r2SCAN + spin-orbit coupling predicts that Al₅NiMnHf (space group I4mm, #107) has a MAE density of -0.62 MJ/m³ and a MAE of -0.46 meV per magnetic atom.
r2SCAN + spin-orbit coupling predicts that ZnFeV (space group P3m1, #156) has an orbital moment per Fe atom (M ∥ c) of 0.043 Bohr magnetons and an orbital magnetic moment of iron with spins along the a axis of 0.046 Bohr magnetons.
HSE06 + spin-orbit coupling predicts that p-type transport in Bi₂CaSe₄ (space group R-3m, #166) has a highest power factor normalised by the relaxation time at 600 K of 6.8 ×10¹⁰ W/(m K² s) and a highest power factor normalised by the relaxation time at 900 K of 13 ×10¹⁰ W/(m K² s).
DFT-r2SCAN gives NaCu₂Se₂O₁₀H₂ (space group C2/m, #12) an effective DOS Nv (T = 300 K) of 7.7e+19 cm^-3, a ΔE to next VB (same spin) of 0.61 eV and an energy distance to the opposite-spin VBM of 0.19 eV.
r2SCAN + spin-orbit coupling gives Na3Ag3MnCl8 (space group R-3m) an orbital moment μL of Mn with magnetisation parallel to [110] of 0.005 Bohr magnetons and a μ_orb of Mn (spins ∥ [1 −1 −0.42]) of 0.005 Bohr magnetons.
r2SCAN + spin-orbit coupling predicts that Co₄YCaGe₄ (space group P4/mmm, #123) has a MAE density of -0.0088 MJ/m³ and a MAE of -0.0022 meV per magnetic atom.
DFT-HSE06 predicts that a silicon-on-oxygen substitution in In–Ga–Zn–O glass (14.3 at.% In, 14.3 at.% Ga, 14.3 at.% Zn and 57.1 at.% O) (arithmetic mean over sites) (remark: this method failed its lab check; a learned potential made the glass; only 2 of 6 sites gave a value) has a charge-state transition level (0/+1) under the CBM of -0.07 eV.
r2SCAN + spin-orbit coupling gives VSeI (space group I-4m2, #119) a MAE density of -1.15 MJ/m³ and a MAE of -0.56 meV per magnetic atom.
r2SCAN+rVV10 with HSE06 band edges gives R3c BiAlO3(11-20) on C2/c Ta2O5(100) a conduction band offset ΔEc (positive if lower in the substrate) of -0.49 eV.
r2SCAN+rVV10 with HSE06 band edges predicts that Ti on V's site in V2O5 (space group C2/m) has a charge-state transition level (+1/+2) under the CBM of 1.95 eV.
DD-RSH-CAM gives O on As's site in B6As (space group R-3m) a charge-state transition level (0/+1) referenced to the VBM of 0.71 eV, a charge-state transition level (0/+1) under the CBM of 2.84 eV, a charge-state transition level (−1/0) referenced to the VBM of 2.36 eV and a charge-state transition level (−1/0) under the CBM of 1.18 eV.
r2SCAN+rVV10 and r2SCAN predicts that Ba₂OS (space group Pmn2₁, #31) has a hole effective mass including the polaron correction of 2.7 m0.